Computed values

r²SCAN predicts that GeSiC [P3m1] has a lowest optical phonon frequency at Γ (imaginary shown as negative) of 93.94 1/cm.

r²SCAN predicts that NaTl₃Br₄ [Cmmm] has a unit-cell parameter a of 9.319 Å, a unit-cell parameter b of 13.05 Å, a lattice parameter c of 4.576 Å, a volumetric mass density of 5.704 g/cm^3, an average nearest-neighbour interatomic distance of 3.183 Å and a minimum distance from Na to its nearest neighbors of 3.088 Å.

r²SCAN predicts that CdBe₃S₃Se [Pmm2] (uniaxially strained by -3% along [100]) has a volume per atom of 17.2 Å3/atom.

GGA-PBEsol gives InBiS4 [P2/c] a volume per atom of 24.2 Å3/atom.